We ran r²SCAN on wurtzite BeTe in P63mc (+1.5% biaxial strain in the (11-20) plane) and found that its out-of-plane strain ε_⊥ for the (112̄0) orientation is -0.634 %. We ran r²SCAN on In5GaP5As in P3m1 (-1% biaxial strain in the (11-20) plane) and found that its out-of-plane strain ε_⊥ for the (112̄0) orientation is 0.705 %. We ran r²SCAN on Ga3VO7 in R3m (+2% biaxial strain in the (11-20) plane) and found that its out-of-plane strain ε_⊥ for the (112̄0) orientation is -2.045 %. We ran HSE06 on Pb5S4Te in R-3m (+1% biaxial strain in the (11-20) plane) and found that its out-of-plane strain ε_⊥ for the (112̄0) orientation is -0.726 %. When rhombohedral Zn₃Mg₂STe₄ in R3m (+0.5% equibiaxial strain in (112̄0)) is calculated with r²SCAN, the out-of-plane strain ε_⊥ for the (112̄0) orientation is -0.364 %. We ran r²SCAN on trigonal Au₂Pt₃ in P3̄m1 (+1% equibiaxial strain in (112̄0)) and found that its out-of-plane strain ε_⊥ for the (112̄0) orientation is -0.993 %. When Ta2AlC MAX phase in P63/mmc (-1% biaxial strain in the (11-20) plane) is calculated with r²SCAN, the out-of-plane strain ε_⊥ for the (112̄0) orientation is 0.736 %. When trigonal Sn₂In₇ in P3̄1m (+0.8% equibiaxial strain in (112̄0)) is calculated with r²SCAN, the out-of-plane strain ε_⊥ for the (112̄0) orientation is -0.639 %. We ran HSE06 on rhombohedral Al₃In₂P₄Sb in R3m (-1% equibiaxial strain in (112̄0)) and found that its out-of-plane strain ε_⊥ for the (112̄0) orientation is 0.663 %. We ran r²SCAN on hexagonal PdCo₃Ni₂ in P6̄m2 (-1% equibiaxial strain in (112̄0)) and found that its out-of-plane strain ε_⊥ for the (112̄0) orientation is 1.074 %. We ran r²SCAN on trigonal Sn₂CuNiCo in P3m1 (+2% equibiaxial strain in (112̄0)) and found that its out-of-plane strain ε_⊥ for the (112̄0) orientation is -1.717 %. When trigonal Ag₂CaBaAs₂ in P3̄m1 (+1% equibiaxial strain in (112̄0)) is calculated with r²SCAN, the out-of-plane strain ε_⊥ for the (112̄0) orientation is -0.575 %. When Sn2GeSe3 in P3m1 (+0.8% biaxial strain in the (11-20) plane) is calculated with PBEsol, the out-of-plane strain ε_⊥ for the (112̄0) orientation is -0.470 %. We ran r²SCAN on Hg2Zn3SSe4 in R3m (+1.2% biaxial strain in the (11-20) plane) and found that its out-of-plane strain ε_⊥ for the (112̄0) orientation is -1.047 %. When rhombohedral Zn₃CdSe₄ in R3m (-1.2% equibiaxial strain in (112̄0)) is calculated with HSE06, the out-of-plane strain ε_⊥ for the (112̄0) orientation is 0.998 %. When rhombohedral bismuth in R3̄m (-1.6% equibiaxial strain in (112̄0)) is calculated with r²SCAN, the out-of-plane strain ε_⊥ for the (112̄0) orientation is 1.105 %.